* HfSnGe2O8 (#44): MACE-MPA-0 (machine-learned potential) ΔEf -2.2 eV/atom
* Mg6In8Ga (#148): DFT (LDA) (remark: doubtful: it includes the strain energy of another functional's geometry) ΔEf 0.0 eV/atom
* In4Hf2SnO12 (#1): DFT (PBEsol) ΔEf -2.3 eV/atom
* Rb2CuAuI6 (I4/mmm): DFT (PBEsol) ΔEf -0.8 eV/atom
* BaSrUNiO6 (#216): TM ΔEf -2.8 eV/atom
* ordered BiSbSTe0.5Se1.5 (#8): SCAN (remark: doubtful: it includes the strain energy of another functional's geometry) ΔEf -0.2 eV/atom
* Ga6NP4As (#146): DFT (r2SCAN) ΔEf -0.4 eV/atom
* PtPd2Cu (Cmcm): hybrid DFT (HSE06) (remark: doubtful: it includes the strain energy of another functional's geometry) ΔEf -0.1 eV/atom
* In3Ge (#139): DFT (r2SCAN) ΔEf 0.2 eV/atom
* Au7Cd2Ga2 (#12): DFT (PBEsol) ΔEf -0.1 eV/atom
* Tl7InTe4 (#156): DFT (PBEsol) ΔEf -0.2 eV/atom
* Ag2ZnSiS4 (Pmn21): r2SCAN+SOC (remark: doubtful: it includes the strain energy of another functional's geometry) ΔEf -0.6 eV/atom
* Rh2Pt3 (#139): DFT (PBEsol) ΔEf 0.0 eV/atom
* ordered Sn0.25Si0.5Ge0.25Se2 (#5): DFT (r2SCAN) ΔEf -0.4 eV/atom
* MgPd7Sb2As2 (#12): PET-MAD-S 1.6 (machine-learned potential) ΔEf -0.4 eV/atom
* WCu4Al3 (P4/mmm): hybrid DFT (HSE06) (remark: doubtful: it includes the strain energy of another functional's geometry) ΔEf 0.0 eV/atom